Relaxed structures from a DFT study of interstitial W in MgZn7Se8 (F-43m)

They can include metastable forms and reference structures, such as a clean host or a free molecule. Learned potentials proposed many of the starting structures, and made any amorphous part.

A periodic cell (Mg8Se64WZn56), relaxed in r2SCAN:
129
Lattice="-11.4043 0 11.4043 0 11.4043 11.4043 -11.4043 11.4043 0" pbc="T T T"
Zn -2.854 2.85 0.003
Mg -11.408 11.402 0.004
Zn -0.004 2.85 2.854
Zn -8.541 5.682 2.867
Zn -2.854 5.701 2.855
Zn -11.427 8.563 2.866
Se -4.275 4.264 4.278
Se -7.127 7.127 4.28
Se -9.977 9.974 4.276
Se -12.839 12.827 4.276
Zn -5.715 5.679 5.696
Zn -8.559 8.549 5.709
Zn -11.428 11.388 5.691
Mg -5.7 11.403 5.707
Zn -14.275 14.229 5.716
Mg -11.411 17.092 5.725
Se -7.134 4.266 7.135
Se -4.31 7.168 7.092
Se -12.84 9.971 7.132
Se -15.674 12.842 7.147
Se -9.93 12.785 7.085
Se -9.95 7.156 7.166
Se -7.16 9.94 7.162
Se -12.874 15.624 7.156
Zn -2.924 5.807 8.483
Zn -14.273 11.419 8.537
Zn -17.096 14.24 8.547
Zn -11.301 14.171 8.47
Zn -8.575 17.106 8.547
Zn -11.408 2.852 8.557
Zn -14.258 5.702 8.555
Zn -8.554 5.702 8.557
Zn -11.408 8.553 8.554
Zn -5.717 8.565 8.579
Zn -8.539 11.386 8.576
Zn -2.854 11.407 8.559
Zn -5.703 14.255 8.556
Zn -11.401 19.943 8.556
Se -12.858 12.846 9.92
Se -15.673 15.655 9.933
Se -9.981 4.274 9.981
Se -12.833 7.125 9.981
Se -7.165 7.154 9.956
Se -9.952 9.94 9.953
Se -15.68 9.972 9.971
Se -4.277 9.98 9.989
Se -18.539 12.83 9.976
Se -7.126 12.828 9.986
W -12.859 15.662 9.983
Se -9.964 15.672 9.991
Se -12.835 18.555 10.005
Zn -8.555 2.852 11.407
Zn -11.408 5.701 11.406
Zn -19.941 8.568 11.387
Zn -14.258 8.555 11.405
Zn -8.559 8.55 11.408
Zn -17.119 11.393 11.38
Mg -11.409 11.418 11.399
Zn -5.707 11.403 11.413
Zn -8.563 14.232 11.423
Mg -17.096 17.104 11.409
Mg -5.704 17.101 11.406
Zn -14.278 19.954 11.43
Zn -14.339 14.184 11.518
Zn -11.324 17.186 11.481
Se -12.834 4.273 12.834
Se -9.983 7.123 12.833
Se -18.529 9.98 12.834
Se -7.137 9.974 12.836
Se -4.279 12.828 12.835
Se -15.646 7.155 12.862
Se -12.858 9.941 12.859
Se -15.715 12.792 12.87
Se -9.95 12.846 12.871
Se -21.355 12.865 12.863
Se -7.162 15.637 12.863
Se -18.571 15.652 12.862
Se -12.818 15.712 12.865
Se -15.67 18.568 12.875
Se -9.937 18.568 12.867
Se -12.872 21.352 12.867
Zn -11.401 14.248 14.244
Zn -14.273 17.12 14.25
Zn -8.56 5.701 14.258
Zn -17.102 8.55 14.253
Zn -11.408 8.548 14.257
Zn -5.718 8.556 14.268
Zn -19.962 11.41 14.253
Zn -14.23 11.391 14.27
Zn -8.558 11.395 14.265
Zn -2.858 11.403 14.259
Zn -5.706 14.25 14.259
Zn -17.121 14.281 14.27
Se -15.647 9.947 15.646
Se -18.56 12.859 15.646
Se -12.858 7.149 15.653
Se -9.986 9.97 15.688
Se -12.827 12.832 15.687
Se -7.168 12.858 15.651
Se -21.358 15.648 15.65
Se -9.95 15.639 15.652
Se -15.681 15.684 15.688
Se -18.542 18.526 15.689
Se -12.87 18.56 15.655
Se -15.652 21.343 15.65
Zn -8.563 8.548 17.112
Zn -14.236 8.571 17.091
Zn -11.407 11.404 17.114
Mg -5.724 11.382 17.099
Zn -19.94 14.274 17.089
Zn -14.258 14.258 17.111
Zn -8.557 14.252 17.111
Zn -17.11 17.104 17.113
Mg -11.406 17.103 17.109
Zn -14.259 19.954 17.109
Se -12.829 9.976 18.544
Se -9.982 12.828 18.538
Se -18.535 15.68 18.541
Se -15.683 18.528 18.536
Se -15.648 12.862 18.569
Se -12.865 15.646 18.569
Se -21.36 18.559 18.565
Se -18.578 21.338 18.572
Zn -8.559 11.403 19.961
Zn -17.112 19.952 19.96
Se -18.569 18.553 21.346
Se -12.864 12.862 21.355
Se -15.648 15.645 21.352
Se -21.356 21.349 21.35

A periodic cell (Mg4Se32WZn28), relaxed in r2SCAN with forces of up to 0.12 eV/Å left:
65
Lattice="0 11.4043 0 -11.4043 0 0 0 0 11.4043" pbc="T T T"
Zn -8.583 2.892 -0.001
Zn -0.026 5.757 0.022
Mg -5.581 5.736 0.106
Mg -0.002 11.3 0.134
Se -4.379 1.586 1.326
Se -7.262 10.122 1.317
Se -1.434 4.277 1.385
Se -9.941 7.14 1.415
Se -9.976 1.504 1.468
Se -7.165 4.286 1.451
Se -4.244 7.447 1.463
Se -1.701 9.953 1.472
Zn -2.96 0.232 2.718
Zn -5.923 8.718 2.741
Zn -8.589 0.077 2.866
Zn -5.775 2.885 2.87
Zn -0.023 2.893 2.862
Zn -2.806 5.613 2.9
Zn -8.534 5.731 2.86
Zn -11.292 8.446 2.985
W -2.362 8.102 3.327
Se -4.228 9.963 3.996
Se -1.451 1.459 4.244
Se -9.821 4.157 4.23
Se -7.075 1.38 4.259
Se -4.311 4.262 4.272
Se -7.122 7.184 4.251
Se -9.947 10.019 4.291
Se -1.203 6.619 4.737
Zn -0.032 0.005 5.669
Zn -8.446 2.769 5.705
Zn -2.821 2.896 5.692
Zn -5.677 5.751 5.679
Zn -8.535 8.581 5.698
Mg -5.569 11.317 5.693
Zn -2.762 8.497 5.818
Mg -10.991 5.349 6.096
Se -9.989 1.435 7.103
Se -4.231 1.511 7.128
Se -7.12 4.325 7.109
Se -7.16 9.984 7.138
Se -4.299 7.154 7.164
Se -1.426 10.038 7.152
Se -1.436 4.136 7.296
Se -9.824 7.215 7.273
Zn -8.576 0.03 8.531
Zn -2.841 0.09 8.53
Zn -5.706 2.894 8.524
Zn -2.824 5.733 8.543
Zn -5.756 8.579 8.535
Zn -0.018 8.579 8.548
Zn -11.389 2.747 8.667
Zn -8.457 5.729 8.656
Se -7.181 1.511 9.92
Se -4.234 4.29 9.921
Se -9.968 9.972 9.932
Se -4.385 10.124 9.85
Se -1.439 1.375 10.043
Se -9.996 4.318 9.988
Se -7.073 7.183 10.035
Se -1.448 7.188 9.973
Zn -2.96 8.717 11.189
Zn -2.834 2.884 11.337
Zn -5.763 0.101 11.351
Zn -8.582 8.571 11.359

A periodic cell (Mg4Se32WZn28, charge -1, net moment 1 μB), relaxed in r2SCAN with forces of up to 0.20 eV/Å left:
65
Lattice="0 11.4043 0 -11.4043 0 0 0 0 11.4043" pbc="T T T"
Mg -0.012 0.011 0.011
Zn -2.868 2.825 0.031
Zn -2.928 8.593 0.04
Zn -8.678 2.946 0.066
Zn -8.616 8.573 0.245
Se -4.297 1.366 1.399
Se -1.407 4.245 1.406
Se -9.96 1.421 1.512
Se -7.151 4.242 1.464
Se -10.112 7.124 1.525
Se -4.244 7.143 1.474
Se -7.145 10.026 1.5
Se -1.475 9.959 1.475
Zn -5.732 2.807 2.796
Zn -8.587 5.672 2.781
Zn -2.807 5.679 2.804
Zn -5.69 8.55 2.814
Zn -2.87 0.003 2.866
Zn -0.032 2.824 2.866
Zn -0.04 8.593 2.926
Zn -8.617 11.365 2.95
Se -7.035 7.004 4.129
Se -7.19 1.467 4.222
Se -4.155 4.144 4.154
Se -9.969 4.261 4.234
Se -1.474 7.143 4.241
Se -1.402 1.365 4.295
Se -4.261 9.928 4.258
Se -9.938 9.868 4.379
Zn -5.514 5.587 5.51
Mg -5.661 0.078 5.661
Zn -8.625 2.824 5.667
Zn -2.795 2.809 5.731
Mg -11.381 5.747 5.732
Zn -8.351 8.299 5.73
Zn -2.815 8.552 5.683
Zn -11.362 11.343 5.739
Se -6.936 4.095 6.935
Se -4.126 7.002 7.03
Se -10.13 1.558 7.125
Se -1.462 4.243 7.149
Se -1.502 10.025 7.143
Se -4.221 1.469 7.188
Se -7.28 10.534 7.291
Zn -7.47 6.3 7.469
Se -10.275 6.96 7.579
W -8.214 8.47 8.216
Zn -5.728 8.291 8.343
Zn -5.667 2.823 8.624
Zn -2.78 5.672 8.586
Zn -0.246 8.574 8.613
Zn -2.95 11.365 8.616
Zn -8.699 0.421 8.697
Zn -0.065 2.947 8.677
Se -4.379 9.867 9.937
Se -9.917 9.965 9.916
Se -1.512 1.421 9.959
Se -9.958 4.284 9.959
Se -4.235 4.262 9.967
Se -7.126 1.559 10.129
Se -1.526 7.125 10.111
Se -7.58 6.959 10.276
Zn -11.359 5.645 11.357
Mg -5.733 5.745 11.381
Zn -5.74 11.343 11.359

A periodic cell (Mg4Se32WZn28, charge +4, net moment 2 μB), relaxed in HSE06:
65
Lattice="0 11.4043 0 -11.4043 0 0 0 0 11.4043" pbc="T T T"
Se -9.994 1.436 1.435
Se -1.444 4.293 1.426
Se -10.019 7.147 1.442
Se -4.333 7.189 1.43
Se -1.497 9.948 1.432
Se -7.183 9.951 1.445
Se -4.367 1.462 1.463
Se -7.253 4.257 1.461
W -5.826 2.882 2.833
Zn -2.825 5.917 2.755
Zn -8.66 11.336 2.778
Zn -11.282 2.849 2.87
Zn -2.802 2.841 2.852
Zn -8.67 5.793 2.942
Zn -5.747 8.551 2.862
Zn -0.058 8.566 2.854
Zn -2.825 11.19 2.972
Se -7.228 1.499 4.217
Se -4.362 4.252 4.249
Se -1.449 1.426 4.295
Se -9.997 4.283 4.283
Se -7.178 7.158 4.279
Se -1.498 7.189 4.27
Se -4.343 9.929 4.29
Se -10.013 9.974 4.27
Mg -0.057 5.743 5.725
Zn -8.612 8.556 5.734
Zn -2.909 8.558 5.721
Mg -5.756 11.387 5.738
Zn -8.663 2.938 5.788
Zn -2.827 2.755 5.925
Zn -5.935 5.891 5.907
Zn -11.298 11.236 5.883
Se -10.016 1.447 7.145
Se -4.308 7.148 7.148
Se -4.339 1.432 7.189
Se -7.183 4.27 7.167
Se -1.495 4.285 7.175
Se -10.005 7.169 7.166
Se -7.221 9.961 7.159
Se -1.5 9.968 7.151
Zn -5.767 8.565 8.546
Zn -2.91 0 8.559
Zn -5.748 2.854 8.568
Zn -0.057 2.866 8.554
Zn -8.615 5.736 8.557
Zn -2.908 5.72 8.565
Zn -0.045 8.551 8.567
Zn -8.615 11.386 8.56
Se -1.5 1.447 9.932
Se -4.338 4.288 9.934
Se -7.224 7.179 9.941
Se -7.18 1.436 9.959
Se -10.016 4.276 9.97
Se -1.494 7.141 9.976
Se -10.005 9.953 9.951
Se -4.304 9.966 9.964
Zn -2.826 2.964 11.2
Zn -5.944 11.194 11.21
Zn -8.665 2.777 11.329
Zn -11.32 5.848 11.27
Mg -5.752 5.768 11.358
Zn -8.617 8.558 11.384
Zn -2.905 8.556 11.401
Mg -0.054 11.399 11.38

A periodic cell (Mg4Se32WZn28, charge +3, net moment 3 μB), relaxed in HSE06:
65
Lattice="0 11.4043 0 -11.4043 0 0 0 0 11.4043" pbc="T T T"
Zn -5.734 0.043 0.047
Mg -0.018 0.024 0.016
Zn -2.852 2.845 0.024
Zn -0.051 5.73 0.049
Zn -8.611 8.603 0.028
Zn -8.532 2.819 0.054
Zn -2.822 8.534 0.053
Se -4.282 1.433 1.433
Se -1.435 4.279 1.434
Se -9.965 7.131 1.435
Se -7.132 9.961 1.432
Se -9.957 1.466 1.467
Se -7.16 4.28 1.462
Se -4.278 7.165 1.465
Se -1.463 9.96 1.461
Zn -2.847 0.021 2.845
Zn -8.528 0.051 2.818
Zn -5.734 2.821 2.82
Zn -0.026 2.845 2.85
Zn -2.821 5.737 2.819
Zn -0.055 8.534 2.82
Zn -8.61 5.651 2.853
Zn -5.662 8.602 2.86
Se -9.979 4.246 4.25
Se -4.179 4.188 4.177
Se -4.247 9.977 4.246
Se -10.086 10.094 4.17
Se -1.435 1.433 4.28
Se -7.16 1.466 4.275
Se -1.467 7.165 4.276
Se -7.136 7.13 4.392
Zn -5.524 5.515 5.523
Zn -8.748 8.738 5.487
Zn -0.048 0.043 5.731
Zn -8.61 2.847 5.657
Zn -2.822 2.821 5.732
Mg -11.397 5.702 5.695
Zn -2.862 8.602 5.661
Mg -5.698 11.396 5.696
Se -9.964 1.433 7.133
Se -7.129 4.393 7.127
W -7.137 7.139 7.135
Se -4.393 7.13 7.134
Se -1.434 9.961 7.13
Se -4.277 1.466 7.158
Se -1.463 4.28 7.157
Se -9.829 7.174 7.166
Se -7.171 9.828 7.169
Zn -2.821 0.051 8.526
Zn -0.056 2.819 8.53
Zn -8.609 0.02 8.607
Zn -5.659 2.847 8.609
Zn -2.854 5.651 8.608
Zn -0.03 8.602 8.609
Zn -8.741 5.481 8.739
Zn -5.489 8.737 8.746
Se -7.169 7.174 9.827
Se -7.135 1.433 9.963
Se -1.469 1.466 9.955
Se -4.252 4.246 9.977
Se -1.437 7.131 9.964
Se -9.964 9.959 9.962
Se -10.094 4.173 10.092
Se -4.172 10.094 10.084
Mg -5.697 5.702 11.395

A periodic cell (Mg4Se32WZn28, charge +2, net moment 2 μB), relaxed in HSE06:
65
Lattice="0 11.4043 0 -11.4043 0 0 0 0 11.4043" pbc="T T T"
Zn -5.727 0.038 0.05
Mg -0.021 0.03 0.019
Zn -8.533 2.842 0.025
Zn -2.851 2.859 0.022
Zn -0.027 5.739 0.025
Zn -2.828 8.538 0.046
Zn -8.594 8.592 0.018
Se -4.278 1.442 1.436
Se -1.425 4.295 1.423
Se -9.961 7.131 1.444
Se -7.128 9.962 1.437
Se -9.956 1.489 1.451
Se -7.163 4.276 1.469
Se -4.281 7.171 1.469
Se -1.466 9.962 1.464
Zn -8.529 0.057 2.799
Zn -5.727 2.833 2.835
Zn -0.024 2.858 2.85
Zn -2.824 5.744 2.822
Zn -0.048 8.538 2.826
Zn -2.854 0.019 2.853
Zn -8.586 5.671 2.886
Zn -5.689 8.581 2.888
Se -4.196 4.222 4.194
Se -4.251 9.971 4.249
Se -10.079 10.108 4.159
Se -7.154 1.447 4.264
Se -1.438 1.442 4.277
Se -9.974 4.24 4.26
Se -1.47 7.171 4.278
Se -7.15 7.138 4.403
Zn -8.757 8.732 5.498
Zn -5.588 5.493 5.585
Zn -0.051 0.038 5.725
Zn -8.605 2.817 5.663
Zn -2.838 2.833 5.726
Mg -11.398 5.708 5.706
Zn -2.889 8.581 5.687
Mg -5.719 11.366 5.718
Se -9.97 1.411 7.14
Se -7.1 4.256 7.098
Se -4.405 7.138 7.148
Se -9.885 7.23 7.124
Se -1.439 9.963 7.125
Se -4.266 1.447 7.152
Se -1.471 4.276 7.161
W -7.18 7.095 7.178
Se -7.178 9.806 7.176
Zn -2.802 0.057 8.528
Zn -0.027 2.842 8.531
Zn -5.665 2.817 8.604
Zn -8.648 5.505 8.645
Zn -2.888 5.671 8.583
Zn -0.021 8.592 8.592
Zn -8.586 11.368 8.585
Zn -5.499 8.731 8.755
Se -7.126 7.23 9.883
Se -7.142 1.41 9.969
Se -1.453 1.489 9.954
Se -10.036 4.235 10.034
Se -4.262 4.241 9.972
Se -1.446 7.131 9.96
Se -9.978 9.956 9.976
Se -4.161 10.108 10.077
Mg -5.708 5.708 11.395

A periodic cell (Mg4Se32WZn28, charge +1, net moment 1 μB), relaxed in HSE06:
65
Lattice="0 11.4043 0 -11.4043 0 0 0 0 11.4043" pbc="T T T"
Zn -5.73 0.039 0.049
Mg -0.013 0.029 0.011
Zn -8.531 2.849 0.01
Zn -2.855 2.852 0.023
Zn -0.029 5.735 0.028
Zn -2.832 8.556 0.036
Se -9.952 1.49 1.448
Se -1.433 4.29 1.431
Se -9.978 7.139 1.433
Se -7.132 9.965 1.429
Se -4.288 1.45 1.45
Se -7.165 4.277 1.463
Se -4.264 7.175 1.463
Se -1.468 9.978 1.466
Zn -8.531 0.047 2.804
Zn -2.838 5.739 2.836
Zn -0.038 8.556 2.829
Zn -2.869 0.017 2.867
Zn -5.731 2.857 2.857
Zn -0.025 2.851 2.853
Zn -8.599 5.686 2.874
Zn -5.705 8.562 2.881
Se -4.241 4.268 4.239
Se -10.07 10.106 4.18
Se -7.152 1.441 4.264
Se -1.452 1.45 4.286
Se -9.971 4.231 4.254
Se -7.193 7.157 4.321
Se -1.465 7.175 4.261
Se -4.253 9.951 4.252
Zn -8.746 8.669 5.491
Zn -5.629 5.593 5.628
Zn -0.051 0.039 5.729
Zn -8.588 2.826 5.679
Zn -2.859 2.857 5.729
Mg -11.394 5.714 5.695
Zn -2.881 8.562 5.702
Mg -5.727 11.346 5.725
Se -9.967 1.404 7.142
Se -7.126 4.229 7.124
Se -9.91 7.218 7.108
Se -1.431 9.965 7.13
Se -4.266 1.442 7.15
Se -1.465 4.277 7.163
W -7.158 7.084 7.156
Se -4.321 7.157 7.19
Se -7.172 9.79 7.169
Zn -2.807 0.047 8.529
Zn -0.011 2.849 8.529
Zn -5.681 2.826 8.586
Zn -8.643 5.566 8.64
Zn -2.875 5.686 8.597
Zn -11.4 8.562 8.57
Zn -8.569 11.337 8.567
Zn -5.493 8.668 8.743
Se -1.45 1.49 9.95
Se -7.11 7.218 9.907
Se -7.144 1.404 9.965
Se -4.256 4.231 9.969
Se -10.028 4.255 10.026
Se -1.435 7.139 9.978
Se -9.976 9.947 9.974
Se -4.182 10.106 10.068
Mg -5.698 5.714 11.392
Zn -8.572 8.562 11.397

A periodic cell (Mg4Se32WZn28), relaxed in HSE06:
65
Lattice="0 11.4043 0 -11.4043 0 0 0 0 11.4043" pbc="T T T"
Zn -5.693 0.018 0.006
Zn -8.621 2.822 0.003
Mg -5.68 5.687 0.029
Zn -0.025 5.682 0.024
Se -10.057 1.371 1.389
Se -7.191 4.231 1.438
Se -9.989 7.143 1.416
Se -4.226 7.194 1.444
Se -7.142 9.99 1.416
Se -1.384 10.05 1.382
Se -4.315 1.459 1.455
W -1.467 1.463 1.463
Se -1.472 4.308 1.473
Zn -8.547 5.728 2.817
Zn -11.397 8.615 2.825
Zn -5.726 8.552 2.82
Zn -8.614 11.391 2.831
Zn -5.728 2.883 2.873
Zn -2.888 5.727 2.887
Zn -2.944 11.346 2.937
Zn -11.346 2.944 2.952
Se -7.192 1.448 4.223
Se -1.445 7.194 4.225
Se -1.458 1.458 4.31
Se -9.891 4.273 4.266
Se -4.3 4.295 4.298
Se -7.126 7.131 4.261
Se -4.268 9.9 4.267
Se -9.983 9.981 4.295
Mg -5.681 0.039 5.68
Zn -0.009 0.019 5.688
Zn -8.548 2.823 5.725
Zn -2.874 2.883 5.725
Zn -5.719 5.713 5.717
Mg -0.03 5.687 5.679
Zn -8.548 8.545 5.699
Zn -2.821 8.552 5.724
Se -9.988 1.426 7.141
Se -7.13 4.266 7.129
Se -9.939 7.115 7.119
Se -4.263 7.131 7.123
Se -7.113 9.943 7.111
Se -1.417 9.991 7.139
Se -4.223 1.448 7.19
Se -1.44 4.23 7.189
Zn -8.497 0.006 8.493
Zn -5.725 2.822 8.547
Zn -2.818 5.728 8.544
Zn -5.7 8.545 8.546
Zn 0.001 8.501 8.501
Zn -0.005 2.822 8.621
Zn -8.559 5.685 8.557
Zn -2.832 11.39 8.614
Se -9.8 9.81 9.799
Se -4.266 4.273 9.889
Se -7.12 7.114 9.937
Se -7.144 1.425 9.985
Se -9.993 4.287 9.991
Se -1.418 7.142 9.988
Se -4.297 9.981 9.982
Se -1.389 1.369 10.056
Mg -11.217 11.213 11.218
Zn -2.951 2.944 11.342
Zn -8.502 8.5 11.402
Zn -2.826 8.614 11.394

A periodic cell (Mg4Se32WZn28, charge -1, net moment 1 μB), relaxed in HSE06:
65
Lattice="0 11.4043 0 -11.4043 0 0 0 0 11.4043" pbc="T T T"
Mg -0.017 0 0.037
Zn -8.51 2.847 0.036
Zn -11.375 5.717 0.02
Mg -5.69 5.678 0.038
Zn -8.538 8.556 0.014
Zn -2.839 8.584 0.037
Se -4.302 1.412 0.869
Se -9.952 7.142 1.446
Se -7.076 10.018 1.448
Se -9.937 1.46 1.452
Se -7.15 4.252 1.516
Se -1.387 4.303 1.471
Se -4.228 7.16 1.453
Se -1.44 9.946 1.519
W -5.101 0.596 2.949
Zn -11.342 2.862 2.891
Zn -8.563 5.698 2.875
Zn -2.821 5.76 2.891
Zn -5.74 8.444 2.867
Zn -11.393 8.534 2.872
Zn -8.652 11.354 2.867
Zn -2.613 0.115 2.996
Zn -5.568 3.09 2.993
Se -7.274 1.253 4.349
Se -9.916 4.273 4.295
Se -7.175 7.108 4.314
Se -1.414 7.183 4.296
Se -9.985 9.919 4.316
Se -1.219 1.504 4.418
Se -4.177 4.478 4.418
Se -4.443 9.826 4.353
Zn -3.754 1.942 4.704
Zn -8.497 2.897 5.748
Zn -8.559 8.533 5.747
Zn -2.793 8.604 5.744
Zn -11.301 0.013 5.764
Mg -0.055 5.636 5.802
Zn -5.675 5.795 5.763
Mg -5.707 11.395 5.896
Se -1.534 4.157 7.118
Se -9.931 1.479 7.161
Se -4.184 1.508 7.194
Se -7.084 4.325 7.161
Se -9.956 7.138 7.195
Se -4.209 7.169 7.158
Se -7.201 9.895 7.247
Se -1.367 10.01 7.163
Zn -0.004 2.966 8.504
Zn -2.724 5.691 8.501
Zn -8.596 0.004 8.556
Zn -2.822 0.048 8.553
Zn -5.645 2.868 8.554
Zn -8.55 5.705 8.596
Zn -11.389 8.543 8.596
Zn -5.683 8.503 8.554
Se -7.178 1.461 9.906
Se -1.367 1.477 9.924
Se -4.217 4.329 9.919
Se -4.225 9.918 9.907
Se -9.945 4.281 10.028
Se -7.136 7.149 9.992
Se -1.408 7.148 10.028
Se -9.948 9.956 9.995
Zn -5.791 11.3 11.144
Zn -2.7 2.997 11.272

A periodic cell (Mg4Se32WZn28, charge +6), relaxed in HSE06:
65
Lattice="0 11.4043 0 -11.4043 0 0 0 0 11.4043" pbc="T T T"
Se -9.988 1.442 1.438
Se -10.014 7.145 1.431
Se -4.339 7.192 1.423
Se -7.175 9.928 1.436
Se -1.471 9.92 1.414
Se -4.517 1.49 1.513
Se -7.252 4.188 1.53
Se -1.444 4.263 1.451
Zn -2.647 6.075 2.6
Zn -8.742 11.23 2.688
W -5.84 2.869 2.846
Zn -11.266 2.85 2.865
Zn -2.87 2.865 2.856
Zn -5.729 8.554 2.856
Zn -0.037 8.557 2.853
Zn -8.728 5.877 3.016
Zn -2.651 11.037 3.109
Se -7.238 1.553 4.163
Se -4.519 4.201 4.228
Se -1.455 1.457 4.257
Se -9.989 4.278 4.274
Se -7.177 7.194 4.277
Se -1.481 7.207 4.291
Se -4.349 9.931 4.287
Se -10.019 9.975 4.282
Mg -0.042 5.742 5.73
Zn -2.923 8.563 5.731
Zn -8.623 8.569 5.753
Mg -5.745 11.361 5.76
Zn -8.74 3.025 5.887
Zn -11.302 11.227 5.893
Zn -6.049 6.019 6.018
Zn -2.649 2.6 6.083
Se -10.018 1.433 7.144
Se -1.506 9.97 7.147
Se -4.35 1.428 7.191
Se -7.175 4.278 7.191
Se -1.473 4.299 7.198
Se -10.002 7.172 7.17
Se -4.305 7.158 7.156
Se -7.221 9.955 7.166
Zn -5.73 2.86 8.566
Zn -0.036 2.862 8.559
Zn -2.914 5.731 8.562
Zn -8.623 5.751 8.568
Zn -5.761 8.561 8.56
Zn -0.042 8.559 8.559
Zn -8.623 11.368 8.552
Zn -2.923 11.386 8.554
Se -7.177 1.44 9.927
Se -1.479 1.423 9.91
Se -4.34 4.293 9.929
Se -7.22 7.169 9.948
Se -10.003 9.949 9.947
Se -10.015 4.283 9.973
Se -1.498 7.149 9.968
Se -4.305 9.965 9.963
Zn -2.648 3.112 11.043
Zn -6.046 11.108 11.106
Zn -8.726 2.703 11.246
Zn -11.304 5.883 11.236
Mg -5.739 5.767 11.354
Zn -8.622 8.55 11.366
Zn -2.912 8.555 11.386
Mg -0.04 11.392 11.377

A periodic cell (Mg4Se32WZn28, charge +5, net moment 1 μB), relaxed in HSE06 with forces of up to 0.16 eV/Å left:
65
Lattice="0 11.4043 0 -11.4043 0 0 0 0 11.4043" pbc="T T T"
Se -9.984 1.445 1.441
Se -1.446 4.277 1.438
Se -10.016 7.149 1.433
Se -4.333 7.201 1.429
Se -7.183 9.944 1.442
Se -1.48 9.935 1.421
Se -4.468 1.481 1.484
Se -7.214 4.244 1.467
Zn -2.732 6 2.669
Zn -8.711 11.276 2.736
W -5.856 2.874 2.839
Zn -11.278 2.854 2.86
Zn -2.856 2.858 2.859
Zn -5.749 8.555 2.859
Zn -0.05 8.557 2.853
Zn -8.698 5.835 2.974
Zn -2.72 11.104 3.055
Se -7.202 1.506 4.216
Se -1.449 1.445 4.271
Se -4.466 4.215 4.254
Se -9.987 4.275 4.269
Se -7.181 7.175 4.276
Se -1.49 7.191 4.284
Se -4.339 9.92 4.285
Se -10.021 9.97 4.282
Mg -0.039 5.735 5.723
Zn -8.616 8.559 5.746
Zn -2.917 8.552 5.731
Zn -8.707 2.976 5.836
Mg -5.734 11.364 5.756
Zn -5.973 5.93 5.934
Zn -11.309 11.237 5.886
Zn -2.734 2.668 6.006
Se -10.021 1.438 7.148
Se -1.506 9.97 7.149
Se -4.34 1.43 7.2
Se -7.183 4.273 7.173
Se -1.484 4.292 7.182
Se -10.006 7.172 7.169
Se -4.315 7.151 7.152
Se -7.223 9.959 7.161
Zn -5.75 2.857 8.563
Zn -0.052 2.863 8.559
Zn -8.618 5.745 8.557
Zn -2.908 5.729 8.556
Zn -5.774 8.566 8.554
Zn -0.048 8.556 8.562
Zn -8.618 11.375 8.558
Zn -2.915 11.39 8.566
Se -7.181 1.439 9.945
Se -1.492 1.435 9.929
Se -4.335 4.288 9.918
Se -7.227 7.177 9.941
Se -10.006 9.951 9.948
Se -10.016 4.281 9.968
Se -1.497 7.145 9.974
Se -4.316 9.969 9.968
Zn -2.745 3.039 11.127
Zn -5.971 11.189 11.194
Zn -8.696 2.744 11.286
Mg -5.727 5.782 11.34
Zn -11.315 5.864 11.253
Zn -8.617 8.56 11.373
Zn -2.909 8.562 11.389
Mg -0.039 11.4 11.384

A periodic cell (Mg4Se32WZn28, charge -1, net moment 3 μB), relaxed in HSE06:
65
Lattice="0 11.4043 0 -11.4043 0 0 0 0 11.4043" pbc="T T T"
Zn -11.376 5.731 0.008
Mg -5.66 5.678 0.042
Zn -8.508 8.554 0.012
Zn -2.821 8.565 0.017
Se -4.588 1.818 1.058
Se -9.914 1.489 1.441
Se -9.935 7.147 1.432
Se -1.293 9.86 1.41
Se -7.22 4.309 1.473
Se -1.376 4.314 1.46
Se -4.217 7.178 1.47
Se -7.069 10.039 1.476
Zn -2.551 11.381 2.803
Zn -8.623 0.005 2.879
Zn -11.336 2.884 2.877
Zn -8.589 5.713 2.886
Zn -2.848 5.711 2.889
Zn -11.335 8.516 2.899
Zn -5.739 8.453 2.882
W -5.014 0.273 3.01
Zn -5.766 3.011 2.952
Se -7.25 1.44 4.289
Se -1.214 1.43 4.303
Se -9.943 4.293 4.302
Se -4.256 4.343 4.318
Se -7.166 7.083 4.316
Se -1.409 7.152 4.274
Se -9.941 9.945 4.326
Se -4.527 9.697 4.559
Zn -3.688 1.839 4.654
Zn -5.655 5.738 5.742
Zn -8.524 8.531 5.75
Zn -11.321 0.017 5.752
Zn -8.571 2.923 5.787
Mg -0.055 5.649 5.82
Zn -2.742 8.535 5.773
Mg -5.753 0.077 5.899
Se -1.549 4.142 7.082
Se -9.968 1.473 7.182
Se -4.167 1.531 7.18
Se -7.09 4.318 7.167
Se -4.223 7.143 7.17
Se -9.941 7.154 7.193
Se -7.195 9.929 7.242
Se -1.366 10.008 7.17
Zn -2.839 0.047 8.549
Zn -0.051 2.97 8.515
Zn -2.731 5.663 8.486
Zn -8.582 0.022 8.562
Zn -5.632 2.879 8.565
Zn -8.53 5.726 8.596
Zn -11.375 8.553 8.6
Zn -5.655 8.559 8.571
Se -7.158 1.461 9.912
Se -4.192 4.322 9.928
Se -1.399 1.469 9.951
Se -9.964 4.301 9.993
Se -1.408 7.135 9.992
Se -7.101 7.166 9.987
Se -9.906 9.95 9.98
Se -4.232 9.992 9.987
Zn -5.725 0.021 11.286
Zn -2.728 2.948 11.34
Mg -11.353 0.025 11.4
Zn -8.521 2.872 11.391
